[DFT (r2SCAN)] Pd5Sr2P2 (space group P4/mmm): formation energy = -0.8 eV/atom
[r²SCAN+rVV10] La6P2NTe3 (space group C2/m): formation energy = -1.8 eV/atom
[DFT (r2SCAN)] FePd12Ga3 (space group P4/mmm): formation energy = -0.4 eV/atom
[DFT (r2SCAN)] Ga2PtSr (space group Cmcm): formation energy = -0.8 eV/atom
[r²SCAN+rVV10] Tc2La2Br (space group P63/mmc): formation energy = -0.7 eV/atom
[DFT (r2SCAN)] Zn8RhY3 (space group R3m): formation energy = -0.4 eV/atom
[DFT (r2SCAN)] Mn9NbZr2 (space group R-3m): formation energy = 0.0 eV/atom
[r²SCAN+rVV10] CuRb2I2Cl2 (space group Cmce): formation energy = -1.4 eV/atom